With r²SCAN, we obtain for In3GaTe4 in I422 (remark: doubtful: it includes the strain energy of another functional's geometry) an energy of mixing ΔE_mix (reference states: InTe and GaTe, both in space group I4/mcm) of 30.48 meV/atom. With GGA-PBE, we obtain for ordered In0.5Ga0.5Te in I222, no. 23 (remark: doubtful: the cell and its end members may not have kept one structure) an energy of mixing ΔE_mix (reference states: InTe and GaTe, both in space group I4/mcm) of 7.255 meV/atom. With r²SCAN, we obtain for ordered In0.25Ga0.75Te in I-42m, no. 121 (remark: doubtful: the cell and its end members may not have kept one structure) an energy of mixing ΔE_mix (reference states: InTe and GaTe, both in space group I4/mcm) of 31.35 meV/atom.